[hybrid DFT (HSE06)] Sr2IrZn7 in P-4m2, neutral Sr vacancy, 30-atom cell, from the pure elements (remark: doubtful: it includes the strain energy of another functional's geometry): energy of formation = 2.88 eV
[DFT-PBEsol] CrMn2Al in P4/mmm, (110) surface, 8.0 Å film (remark: doubtful): work function = 4.91 eV
[hybrid DFT (HSE06)] Pd2TeSe6 in P-31m, No. 162, (11-20)-oriented surface, t_film = 13.4 Å: calculated bandgap energy = 0.59 eV
[EAM (force field)] Au6Cu7 in R-3m, No. 166, (10-11)-oriented surface, t_film = 12.6 Å: γ_surf = 1.43 J/m^2
[hybrid DFT (HSE06)] Yb5Au3 in I4/mcm, No. 140, neutral Au self-interstitial, periodic cell with 32 atoms: mean density of states in a window of roughly ±0.4 eV centred on EF = 0.442 states/eV per atom
[hybrid DFT (HSE06)] Ru4NiAl5 in C2/m, No. 12: mean density of states in a window of roughly ±0.4 eV centred on EF = 0.265 states/eV per atom
[DFT (r2SCAN)] Zr8C4N3O in R-3m, No. 166, neutral N vacancy, 32-atom host supercell, chemical potentials taken from the elemental phases: energy of formation = 3.53 eV
[DFT-PBEsol] NaAgF2 in C2/m, No. 12 (remark: without LO-TO splitting): highest optical phonon frequency at Γ = 469 cm⁻¹
[DFT-PBEsol] AuIn8Bi2, (100) slab, approximately 8 Å thick, indexed in the ordered unit cell, with Ag on the outermost In sites (remark: doubtful): mean density of states in a window of roughly ±0.2 eV centred on EF = 0.481 states/eV per atom
[OFR2] K3In2Br5 in I4/mmm, No. 139: conduction-band effective mass = 0.38 m₀
[MACE-MPA-0+D3(BJ) (machine-learned potential)] Al3PAs2 in Imm2: VRH shear modulus G = 38.04 GPa, E_VRH = 100.6 GPa, polycrystalline Poisson's ratio ν (Hill average) = 0.322, Vickers hardness (empirical model) = 5.744 GPa, aggregate compressional wave velocity VP = 6.608 km s⁻¹, transverse sound velocity vt of the polycrystalline aggregate = 3.386 km s⁻¹
[hybrid DFT (HSE06)] Zr3Ti2Ag in P4/mmm, No. 123, (101)-oriented surface, t_film = 11.9 Å (remark: doubtful: it includes the strain energy of another functional's geometry): γ_surf = 1.72 J/m^2
[MACE-MPA-0 (machine-learned potential)] PtPd5 in C2/m, No. 12, (100)-oriented surface, t_film = 6.7 Å: γ_surf = 1.39 J/m^2
[PET-OMat-S+D3(BJ) (machine-learned potential)] InGeTe3 in P-31m, No. 162, 2D sheet, 2L: cleaving energy = 0.33 J/m^2
[hybrid DFT (HSE06)] MnCr2O8 in P-3, No. 147, 2D sheet, 2L: maximum spin magnetic moment on a single atom = 2.670 μ_B
[PBEsol+SOC] Sc6MnZnN2 in R32, No. 155: mean density of states in a window of roughly ±0.4 eV centred on EF = 0.885 states/eV per atom, maximum spin magnetic moment on a single atom = 3.287 μ_B, maximum absolute local orbital moment = 0.022 μ_B, ΔH_mix relative to Sc3ZnN (R-3c) and Sc3MnN (R-3c) = 13.15 meV/atom
[optPBE-vdW] CuTeSe in P2_13, No. 198: V/N = 22.7 A^3/atom
[DFT (r2SCAN)] Al2B2P3Sb in R3m, No. 160, (11-20)-oriented surface, t_film = 9.1 Å: average nearest-neighbor distance ⟨dNN⟩ = 2.119 angstrom, slab thickness between the outermost nuclei = 8.177 angstrom, shortest interatomic distance d_min = 1.874 angstrom
[optB86b-vdW] Ti3Ni3Ge2Si in P-62m, No. 189: mean density of states in a window of roughly ±0.4 eV centred on EF = 0.735 states/eV per atom
[hybrid DFT (HSE06)] Al4PAs2Sb in I-4, No. 82: conduction-band effective mass = 0.28 m₀
[DFT-PBEsol] Li4Ba2Cd4Si3Ge in Cm: V/N = 21.6 A^3/atom
[optB88-vdW] SrRhGa in P4/nmm, No. 129, (100)-oriented surface, t_film = 13.1 Å (remark: doubtful): work function = 2.58 eV
[r²SCAN+rVV10] TaNb2C3 in C2/m, P substituting for C (site 1 of 2), 1 in 18: mean density of states in a window of roughly ±0.4 eV centred on EF = 0.336 states/eV per atom
[PET-MAD-S 1.6 (machine-learned potential)] Li2CaBr4 in C2/m, No. 12, (110)-oriented surface, t_film = 8.1 Å: γ_surf = 0.25 J/m^2
[PBE0-1/3] Ca2CoWO6 in P21/c: calculated largest Eg near the Fermi energy = 4.940 eV, calculated energy gap between occupied and unoccupied states = 4.940 eV, maximum spin magnetic moment on a single atom = 2.726 μ_B
[PET-OMat-S (machine-learned potential)] NbNiAl2 in P4/mmm, No. 123: bulk modulus B0 = 154 GPa
[r²SCAN+SOC] YIr4Ga6 in I-42m, No. 121, (001)-oriented surface, t_film = 9.2 Å: work function = 4.69 eV
[DD-r²SCANH] K2SBrCl5 in I4mm, No. 107: calculated bandgap energy = 3.59 eV
[r²SCAN+rVV10] ScZr2Zn6 in P6/mmm, No. 191: mean density of states in a window of roughly ±0.2 eV centred on EF = 0.628 states/eV per atom
[DFT-PBEsol] Ta3IrRu3Al in I4mm, No. 107: V/N = 15.0 A^3/atom
[hybrid DFT (HSE06)] ordered La2Br2.5Cl0.5 in C2/m, No. 12, (010)-oriented surface, t_film = 4.0 Å: calculated bandgap energy = 0.72 eV
[PET-OMat-S (machine-learned potential)] Cs5CuBi2 in R-3m, No. 166: bulk modulus B0 = 10 GPa